[MS1] trigonal PdAuCoSn₂ intermetallic (P3m1): electronic DOS in a window of about ±0.2 eV centered on the Fermi energy = 0.444 states/eV per atom
[BLYP] Au3PS4 (P-43m): electronic DOS in a window of about ±0.2 eV centered on the Fermi energy = 0.162 states/eV per atom
[r²SCAN+rVV10] tetragonal CaZrIr₂ intermetallic (P4/mmm) (remark: doubtful): electronic DOS in a window of about ±0.2 eV centered on the Fermi energy = 0.368 states/eV per atom, average v_F = 5.593 10⁵ m/s
[revTPSS] monoclinic Ta₂VCN₂ (Cm): electronic DOS in a window of about ±0.2 eV centered on the Fermi energy = 0.549 states/eV per atom
[hybrid DFT (HSE06)] cubic HfMnPtRh intermetallic (F-43m): electronic DOS in a window of about ±0.2 eV centered on the Fermi energy = 0.427 states/eV per atom, spin polarisation near the Fermi level = -3.94 %, maximum atom-resolved spin moment = 4.476 μB
[r²SCAN+D3(BJ)+SOC] monoclinic CuAgHgSnSe₂Te₂ (C2), biaxially strained by +1.6% in the (010) plane, cell otherwise fixed: electronic DOS in a window of about ±0.2 eV centered on the Fermi energy = 0.069 states/eV per atom
[PBEsol+SOC] AlSe (Fm-3m), on the lattice of InSe: electronic DOS in a window of about ±0.2 eV centered on the Fermi energy = 0.567 states/eV per atom, average v_F = 7.225 10⁵ m/s
[hybrid DFT (HSE06)] MoIr2 (Cmcm): electronic DOS in a window of about ±0.2 eV centered on the Fermi energy = 0.484 states/eV per atom
[HSEsol+SOC] orthorhombic YPb₂ intermetallic (Cmcm), +0.75% isotropic strain within the (100) plane: electronic DOS in a window of about ±0.2 eV centered on the Fermi energy = 0.473 states/eV per atom, strain-induced change in total energy = 0.797 meV atom⁻¹, average in-plane normal stress (+ tensile, − compressive) = 0.595 GPa
[DFT (PBEsol)] MoRu2 (C2/c), on the lattice of MoNi2: electronic DOS in a window of about ±0.2 eV centered on the Fermi energy = 0.698 states/eV per atom, direction-averaged ω_p = 7.054 eV, direction-averaged resistivity scaling figure of merit (ρ_0λ) = 6.018 10⁻¹⁶ Ω m²
[DFT (PBEsol)] tetragonal SrPdCuGe₂ (strontium palladium copper germanide) (I-4m2): electronic DOS in a window of about ±0.2 eV centered on the Fermi energy = 0.477 states/eV per atom, shear modulus (VRH average) = 34.75 GPa, VRH-averaged elastic modulus E = 91.81 GPa, stiffness matrix element C11 = 144.8 GPa, stiffness matrix element C12 = 40.49 GPa, stiffness matrix element C13 = 68.80 GPa
[DFT (PBEsol)] trigonal IrNiCu intermetallic (P3m1): electronic DOS in a window of about ±0.2 eV centered on the Fermi energy = 1.206 states/eV per atom, average v_F = 2.751 10⁵ m/s, spin polarisation near the Fermi level = -13.65 %, shear modulus (VRH average) = 113.0 GPa, VRH-averaged elastic modulus E = 294.2 GPa, stiffness matrix element C11 = 458.9 GPa
[WC] L12 ZrIr₃: electronic DOS in a window of about ±0.2 eV centered on the Fermi energy = 0.684 states/eV per atom, average v_F = 5.231 10⁵ m/s
[DFT (r2SCAN)] cubic Ir₂Si (iridium silicide) (Fm-3m): electronic DOS in a window of about ±0.2 eV centered on the Fermi energy = 0.780 states/eV per atom, average v_F = 6.814 10⁵ m/s
[DFT-LDA] rhombohedral La₂PtTe (lanthanum platinum telluride) (R-3m): electronic DOS in a window of about ±0.2 eV centered on the Fermi energy = 0.551 states/eV per atom, average v_F = 3.072 10⁵ m/s
[DFT (PBEsol)] hexagonal YHf₂B₆ (yttrium hafnium boride) (P6/mmm): electronic DOS in a window of about ±0.2 eV centered on the Fermi energy = 0.163 states/eV per atom, shear modulus (VRH average) = 222.8 GPa, VRH-averaged elastic modulus E = 505.2 GPa, stiffness matrix element C11 = 543.7 GPa, stiffness matrix element C12 = 51.79 GPa, stiffness matrix element C13 = 116.1 GPa
[DFT (r2SCAN)] NbZrTa2Si2 (Fmm2): electronic DOS in a window of about ±0.2 eV centered on the Fermi energy = 0.586 states/eV per atom, direction-averaged ω_p = 3.913 eV, direction-averaged resistivity scaling figure of merit (ρ_0λ) = 13.91 10⁻¹⁶ Ω m²
[hybrid DFT (HSE06)] A15 V3Au (Pm-3n), -1.6% biaxial strain in the (110) plane: electronic DOS in a window of about ±0.2 eV centered on the Fermi energy = 0.776 states/eV per atom, strain-induced change in total energy = 9.017 meV atom⁻¹, average in-plane normal stress (+ tensile, − compressive) = -6.447 GPa
[DFT-LDA] cubic TiNbVW intermetallic (F-43m): electronic DOS in a window of about ±0.2 eV centered on the Fermi energy = 1.567 states/eV per atom, average v_F = 4.054 10⁵ m/s
[HSE12+SOC] Ni2GeSi (Pmc21): electronic DOS in a window of about ±0.2 eV centered on the Fermi energy = 0.192 states/eV per atom
[AM05] cubic MgPdAgIn intermetallic (F-43m): electronic DOS in a window of about ±0.2 eV centered on the Fermi energy = 0.293 states/eV per atom, average v_F = 11.96 10⁵ m/s
[LDA (VWN)] tetragonal MoPd₄ intermetallic (I4/m), +1% isotropic strain within the (001) plane: electronic DOS in a window of about ±0.2 eV centered on the Fermi energy = 0.825 states/eV per atom
[rVV10+U] hexagonal Ti₄ZnInO₂ (titanium zinc indium oxide) (P-6m2): electronic DOS in a window of about ±0.2 eV centered on the Fermi energy = 0.812 states/eV per atom
[r²SCAN+D3(BJ)] NbTa (Cmmm): electronic DOS in a window of about ±0.2 eV centered on the Fermi energy = 1.335 states/eV per atom, average v_F = 5.599 10⁵ m/s, direction-averaged ω_p = 8.827 eV, direction-averaged resistivity scaling figure of merit (ρ_0λ) = 4.215 10⁻¹⁶ Ω m²
[SOGGA] hexagonal SrSi₂ (strontium silicide) (P6₃mc), constrained to the BaSi₂ lattice: electronic DOS in a window of about ±0.2 eV centered on the Fermi energy = 0.166 states/eV per atom
[SCAN] infinite-layer SrCuO₂ (P4/mmm): electronic DOS in a window of about ±0.2 eV centered on the Fermi energy = 0.173 states/eV per atom, average v_F = 6.965 10⁵ m/s
[vdW-DF-cx] tetragonal CdPbS₂ (cadmium lead sulfide) (P4/mmm): electronic DOS in a window of about ±0.2 eV centered on the Fermi energy = 0.150 states/eV per atom
[HSE12] cubic Ni₇Ge (nickel germanide) (Fm-3m), +3.6% isotropic strain within the (001) plane: electronic DOS in a window of about ±0.2 eV centered on the Fermi energy = 0.169 states/eV per atom, spin polarisation near the Fermi level = 5.31 %, maximum atom-resolved spin moment = 1.053 μB
[SCAN] tetragonal CdNi₂Si₂ (cadmium nickel silicide) (I4/mmm): electronic DOS in a window of about ±0.2 eV centered on the Fermi energy = 0.466 states/eV per atom
[DFT (PBEsol)] orthorhombic SmIrPt intermetallic (Imma), constrained to the LaIrPt lattice: electronic DOS in a window of about ±0.2 eV centered on the Fermi energy = 3.747 states/eV per atom, spin polarisation near the Fermi level = 88.48 %, maximum atom-resolved spin moment = 5.561 μB
[mBEEF] Pd2InAl (P4/mmm): electronic DOS in a window of about ±0.2 eV centered on the Fermi energy = 0.310 states/eV per atom
[DFT (PBEsol)] orthorhombic Pb₃Ge₅ (lead germanide) (Amm2), +0.75% isotropic strain within the (010) plane: electronic DOS in a window of about ±0.2 eV centered on the Fermi energy = 0.224 states/eV per atom, strain-induced change in total energy = 0.697 meV atom⁻¹, average in-plane normal stress (+ tensile, − compressive) = 0.406 GPa